{"compound": "Sc₄C₂S", "space_group": "R-3m", "method": "r2SCAN", "modulus of rigidity (G) [GPa]": 63, "modulus of elasticity [GPa]": 155}
{"compound": "tetragonal HfO₂(101)/rhombohedral InSe(0001) stack", "method": "r2SCAN+rVV10", "interfacial work of separation [J/m^2]": 0.356, "shortest interatomic distance across the interface [angstrom]": 3.09, "interface dipole barrier [eV]": 0.346}
{"compound": "C2/c Li3TaO4(001) on Pm-3m SrZrO3(100)", "method": "r2SCAN+rVV10", "interfacial work of separation [J/m^2]": 2.26, "shortest interatomic distance across the interface [angstrom]": 1.99, "interface dipole barrier [eV]": 0.929}
{"compound": "rhombohedral Ni₃Se₂(11-20)/HfO₂(110) (Pca2₁) stack, fit 2", "method": "r2SCAN+rVV10", "remark": "this method failed a lab check: work of separation", "interfacial work of separation [J/m^2]": 1.86}
{"compound": "Co(0001) on a HfO₂(101) (tetragonal zirconia structure) substrate", "method": "r2SCAN+rVV10", "remark": "this method failed a lab check: a work of adhesion's change between two substrates", "interfacial work of separation [J/m^2]": 1.30, "metal–substrate work of adhesion W_a (not exceeding 2σ_metal) [J/m^2]": 1.30, "angle of contact [deg]": 119}
{"compound": "tetragonal TaO₂(100)/tetragonal HfO₂(100) stack", "method": "r2SCAN+rVV10", "remark": "this method failed a lab check: work of separation", "interfacial work of separation [J/m^2]": 1.52}
{"compound": "hexagonal TaB₂(0001)/tetragonal ZnGeAs₂(110) stack", "method": "r2SCAN+rVV10", "remark": "this method failed a lab check: work of separation", "interfacial work of separation [J/m^2]": 3.10}
{"compound": "cubic Mo₃Al₂C(110)/tetragonal TiAl₃(001) stack", "method": "r2SCAN+rVV10", "interfacial work of separation [J/m^2]": 3.62, "shortest interatomic distance across the interface [angstrom]": 2.48, "contact potential difference (CPD) [eV]": -0.0202}
{"compound": "Al₀.₇₅In₀.₂₅N/GaN heterojunction grown on GaN(0001)", "method": "HSE06 + spin-orbit coupling", "calculated energy gap of Al0.75In0.25N [eV]": 3.57, "calculated energy gap of GaN [eV]": 3.22}
{"compound": "cubic ZnSe(110) on top of tetragonal CuInSe₂(110)", "method": "r2SCAN+rVV10 with HSE06 band edges", "valence band offset ΔE_v (positive if lower in CuInSe₂) [eV]": -0.634, "conduction band offset ΔE_c (positive if lower in CuInSe₂) [eV]": 0.966, "observed": "the interface of ZnSe with CuInSe2: valence band offset = 0.5 eV (in size, core-level XPS), conduction band offset = 0.84 eV (ZnSe's edge is the higher, from XPS valence offset and band gaps)"}
{"compound": "tetragonal NbPd₃(001)/cubic Cu(100) stack", "method": "r2SCAN+rVV10", "interfacial work of separation [J/m^2]": 3.83, "shortest interatomic distance across the interface [angstrom]": 2.48, "contact potential difference (CPD) [eV]": 0.145}
{"compound": "trigonal Er₂O₂Se(0001) on top of tetragonal SnO₂(110), fit 3", "method": "r2SCAN+rVV10 with HSE06 band edges", "remark": "4f levels left out", "valence band offset ΔE_v (positive if lower in SnO₂) [eV]": 3.04, "conduction band offset ΔE_c (positive if lower in SnO₂) [eV]": 3.16}
{"compound": "R-3c GaBO3(10-14) on Fm-3m CaO(100)", "method": "r2SCAN+rVV10", "interfacial work of separation [J/m^2]": 0.942, "shortest interatomic distance across the interface [angstrom]": 1.52, "interface dipole barrier [eV]": 1.23}
{"compound": "hexagonal MoTe₂(0001)/cubic CdTe(111)B stack", "method": "r2SCAN+rVV10", "interfacial work of separation [J/m^2]": 0.354, "shortest interatomic distance across the interface [angstrom]": 2.86, "interface dipole barrier [eV]": -0.514}
{"compound": "Ti₄ZnN₃", "space_group": "P6₃/mmc", "method": "r2SCAN+rVV10", "DFT (r2SCAN+rVV10) work of adhesion to the zinc (0001) surface [J/m^2]": 3.44, "wetting ratio with the zinc (0001) surface calculated using r2SCAN with the rVV10 van der Waals correction": 2.892}
{"compound": "cubic Ag(110)/monoclinic ZrS₃(001) stack", "method": "r2SCAN+rVV10", "remark": "this method failed a lab check: work of separation", "interfacial work of separation [J/m^2]": 0.887}
{"compound": "hexagonal MoTe₂(0001)/hexagonal GaN(10-10) stack", "method": "r2SCAN+rVV10", "interfacial work of separation [J/m^2]": 0.478, "shortest interatomic distance across the interface [angstrom]": 3.33, "interface dipole barrier [eV]": -0.319}
{"compound": "cubic MgO(100) with a hexagonal NbN(10-10) overlayer", "method": "r2SCAN+rVV10 with HSE06 band edges", "remark": "this method failed a lab check: a barrier's change between two metals on one substrate", "n-type Schottky barrier [eV]": 4.01, "p-type Schottky barrier [eV]": 2.68}
{"compound": "tetragonal Sr₂TiO₄(001) on top of orthorhombic Sb₂Se₃(100)", "method": "r2SCAN+rVV10 with HSE06 band edges", "valence band offset ΔE_v (positive if lower in Sb₂Se₃) [eV]": -0.0892, "conduction band offset ΔE_c (positive if lower in Sb₂Se₃) [eV]": 2.10}
{"compound": "Pnma LaFeO3(100) on F-43m CdTe(110)", "method": "r2SCAN+rVV10 with HSE06 band edges", "valence band offset ΔE_v (positive if lower in CdTe) [eV]": -1.60, "conduction band offset ΔE_c (positive if lower in CdTe) [eV]": 0.770}
{"compound": "rhombohedral MgAl₂Se₄(0001) on top of cubic GaAs(111)A, fit 2", "method": "r2SCAN+rVV10 with HSE06 band edges", "valence band offset ΔE_v (positive if lower in GaAs) [eV]": -1.51, "conduction band offset ΔE_c (positive if lower in GaAs) [eV]": -0.855}
{"compound": "cubic Cu₃NbSe₄(110)/cubic BAs(110) stack", "method": "r2SCAN+rVV10", "interfacial work of separation [J/m^2]": 0.791, "shortest interatomic distance across the interface [angstrom]": 2.10, "interface dipole barrier [eV]": -0.762}
{"compound": "P42/mnm MoO2(100) on F-43m GaSb(110)", "method": "r2SCAN+rVV10", "shortest interatomic distance across the interface [angstrom]": 1.89, "interface dipole barrier [eV]": 0.297}
{"compound": "tetragonal Rb₂CaH₄(001) on top of SiO₂(110) (I-42d), fit 2", "method": "r2SCAN+rVV10 with HSE06 band edges", "valence band offset ΔE_v (positive if lower in SiO₂) [eV]": 4.37, "conduction band offset ΔE_c (positive if lower in SiO₂) [eV]": 0.974}